* Mg3V2O8 (space group Cmce), P_O: the study of a defect (r2SCAN, along one configuration coordinate) width of the defect's emission band at half its height, at 300 K 0.63 eV, defect's Huang-Rhys factor 17.2